| compound | system | functional | remark | ¹⁴N A-tensor eigenvalue of smallest magnitude [MHz] | principal component of A(¹⁴N) with the second-largest magnitude [MHz] | A(¹⁴N) principal value (largest in magnitude) [MHz] | core spin-polarisation contribution to the ¹⁴N Fermi contact term [MHz] |
|---|---|---|---|---|---|---|---|
| wurtzite AlN | C<sub>N</sub>-Y<sub>Al</sub>, charge 0, spin 1/2, about C3v symmetry, nucleus: N with 4 Al at 1.92 to 1.95 Å and 1 Y at 2.98 Å, 5.2 Å from the atom with the most spin | HSE06 | - | 0.44 | 0.44 | 1.48 | -0.30 |
| h-BN | O<sub>N</sub>-O<sub>N</sub>, at the measured lattice, charge +1, spin 1/2, about Cs symmetry, nucleus: N with 3 B at 1.43 to 1.48 Å, 2.9 Å from the atom with the most spin | HSE06 | - | 0.95 | 1.06 | 1.68 | 0.04 |
| β-Si<sub>3</sub>N<sub>4</sub> | Ir<sub>Si</sub>, charge -2, spin 1/2, about C1 symmetry, nucleus: N with 2 Si at 1.64 Å and 1 Ir at 2.14 Å, 2.14 Å from the atom with the most spin | HSE06 | the ground state is unsure | 27.2 | 27.5 | 42.7 | -4.46 |
| wurtzite GaN | Pd<sub>Ga</sub>, charge -1, spin 1, about Cs symmetry, nucleus: N with 3 Ga at 1.91 Å and 1 Pd at 2.14 Å, 2.14 Å from the atom with the most spin | HSE06 | - | 12.0 | 13.0 | 26.9 | -4.97 |